First-principles data

Ti₂PtAl₃ (Cmmm, #65) | DFT (PBEsol) | density of electronic states g(E) within roughly 0.2 eV on either side of the Fermi level: 0.684 states/eV per atom
CrMo₂SiN₂ (P4mm, #99) | hybrid DFT (HSE06) | density of electronic states g(E) within roughly 0.2 eV on either side of the Fermi level: 0.297 states/eV per atom
MgFePd6 (P4/mmm) | DFT-LDA | density of electronic states g(E) within roughly 0.2 eV on either side of the Fermi level: 0.911 states/eV per atom | spin polarisation of the electronic states near the Fermi level: -4.41 % | largest local magnetic moment (spin contribution): 3.047 μB | MAE per atom (> 0 for easy axis): 0.003 meV atom⁻¹ | MAE per unit volume (positive for easy-axis anisotropy): 0.038 MJ/m³ | orbital moment m_orb of the most strongly magnetic element: 0.084 μB
Cr₃Co (Pm-3n, #223), at the lattice parameters of Cr₃Pd | r2SCAN+SOC | density of electronic states g(E) within roughly 0.2 eV on either side of the Fermi level: 0.833 states/eV per atom | largest local magnetic moment (spin contribution): 1.622 μB | maximum absolute site-resolved orbital moment m_orb: 0.071 μB
NiCuAsO (P4/nmm, #129) | DFT (r2SCAN) (remark: doubtful) | density of electronic states g(E) within roughly 0.2 eV on either side of the Fermi level: 0.599 states/eV per atom
Co4InSn2Sb (I4/mmm), on the lattice of Ag4InSn2Sb | DFT-LDA | density of electronic states g(E) within roughly 0.2 eV on either side of the Fermi level: 2.145 states/eV per atom | spin polarisation of the electronic states near the Fermi level: -63.20 % | largest local magnetic moment (spin contribution): 1.132 μB
Ti₃Mo₂Cu (P4/mmm, #123) | DFT-LDA | density of electronic states g(E) within roughly 0.2 eV on either side of the Fermi level: 1.065 states/eV per atom
In2CoSn (F-43m) | SCAN | density of electronic states g(E) within roughly 0.2 eV on either side of the Fermi level: 0.949 states/eV per atom | average electron speed at the Fermi level: 4.108 10⁵ m/s
VRhCoIr (Pmmm, #47), (001) biaxial strain, ε = +0.8% | DFT (PBEsol) | density of electronic states g(E) within roughly 0.2 eV on either side of the Fermi level: 0.645 states/eV per atom | average electron speed at the Fermi level: 3.999 10⁵ m/s | total energy per atom referenced to zero strain: 2.600 meV atom⁻¹ | avg. in-plane stress (+ = tension): 4.074 GPa
Co₂Pd₂Cu₃ (Imm2, #44), at the lattice parameters of Co₂Pd₂Ni₃ | DFT (r2SCAN) | density of electronic states g(E) within roughly 0.2 eV on either side of the Fermi level: 0.656 states/eV per atom | spin polarisation of the electronic states near the Fermi level: -57.05 % | largest local magnetic moment (spin contribution): 2.063 μB
CaLaIrZn (Amm2) | r2SCAN+SOC | density of electronic states g(E) within roughly 0.2 eV on either side of the Fermi level: 0.637 states/eV per atom | average electron speed at the Fermi level: 3.535 10⁵ m/s
ordered SrZn₂Ge₀.₅Si₁.₅ (P-4m2, #115), (001)-plane biaxial strain: +2%, cell clamped out of plane | OFR2 | density of electronic states g(E) within roughly 0.2 eV on either side of the Fermi level: 0.223 states/eV per atom | total energy per atom referenced to zero strain: 7.065 meV atom⁻¹ | avg. in-plane stress (+ = tension): 2.991 GPa
Mo4NiGaC2 (P-6m2) | DFT (r2SCAN) | density of electronic states g(E) within roughly 0.2 eV on either side of the Fermi level: 0.776 states/eV per atom
In₅N₂PAs₂ (R3m, #160) | DFT (r2SCAN) | density of electronic states g(E) within roughly 0.2 eV on either side of the Fermi level: 0.077 states/eV per atom
Ag₄BaAs₂ (R-3m, #166) | DFT (PBEsol) | density of electronic states g(E) within roughly 0.2 eV on either side of the Fermi level: 0.131 states/eV per atom
Pt4AgPdSi2 (Cm) | DFT (r2SCAN) | density of electronic states g(E) within roughly 0.2 eV on either side of the Fermi level: 0.339 states/eV per atom
ZrNbCr₂Ge₂ (P4mm, #99) | DFT-LDA | density of electronic states g(E) within roughly 0.2 eV on either side of the Fermi level: 1.221 states/eV per atom | spin polarisation of the electronic states near the Fermi level: 23.01 % | largest local magnetic moment (spin contribution): 0.279 μB
PuPt2 (Fd-3m) | hybrid DFT (HSE06) | density of electronic states g(E) within roughly 0.2 eV on either side of the Fermi level: 0.712 states/eV per atom | spin polarisation of the electronic states near the Fermi level: 52.45 % | largest local magnetic moment (spin contribution): 5.057 μB
ordered GaSbSe₁.₅Te₁.₅ (Imm2, #44) | OFR2 | density of electronic states g(E) within roughly 0.2 eV on either side of the Fermi level: 0.442 states/eV per atom
TaVCo₃Cu (R3m, #160) | SOGGA11 | density of electronic states g(E) within roughly 0.2 eV on either side of the Fermi level: 1.464 states/eV per atom
VPdAu (Pmmm, #47), [001] axis strained uniaxially by -1% | DFT-LDA | density of electronic states g(E) within roughly 0.2 eV on either side of the Fermi level: 0.791 states/eV per atom
HfZr2CoNi2Al3 (Amm2), +2% biaxial strain in the (001) plane | SOGGA | density of electronic states g(E) within roughly 0.2 eV on either side of the Fermi level: 0.718 states/eV per atom | total energy per atom referenced to zero strain: 8.376 meV atom⁻¹ | avg. in-plane stress (+ = tension): 4.386 GPa
Ta6WMo (I4/mmm) | DFT (PBEsol) | density of electronic states g(E) within roughly 0.2 eV on either side of the Fermi level: 1.070 states/eV per atom | G_H: 57.38 GPa | VRH-averaged elastic modulus E: 158.8 GPa | elastic tensor component C11: 313.8 GPa | elastic tensor component C12: 201.6 GPa | elastic tensor component C13: 175.2 GPa
Nb₂MoRu₄Ag (P4/mmm, #123), (001) biaxial strain, ε = -2% | rMS-RPBEl | density of electronic states g(E) within roughly 0.2 eV on either side of the Fermi level: 0.798 states/eV per atom | total energy per atom referenced to zero strain: 2.038 meV atom⁻¹ | avg. in-plane stress (+ = tension): -1.434 GPa